First-principles data

r²SCAN run on Ti3VS6 (P-31c) finished: energy of formation = -1.56 eV/atom